DFT results

H6 In1 Ru1 Tl1 (No. 149) by DD-RSH-CAM -> calculated band gap 2.34 eV
Cd3 Hg2 Mg1 S6 (No. 156) by HISS+SOC -> calculated band gap 1.79 eV
Cu1 Hg1 Zr2 (No. 123) by PET-OMat-S (machine-learned potential) -> volume 19.5 Å³/atom
Ca1 La2 Rh1 Sr1 (No. 123) by DFT-HSE06 -> calculated band gap 0.00 eV
Cu1 Ge2 Pd1 Sc1 (No. 119), -3.6% biaxial strain parallel to (001) by SevenNet-l3i5 (machine-learned potential) -> volume 16.1 Å³/atom
Mg1 Pd1 Pt1 Ti1 (No. 216) by r2SCAN+SOC -> volume 15.5 Å³/atom
Cu1 In1 Ni2 (No. 123) by DFT (LDA) -> formation energy -0.11 eV/atom
Mn3 Mo1 (No. 71), -0.8% biaxial strain parallel to (001) by DFT-PBEsol -> magnetic moment 0.80 μB/atom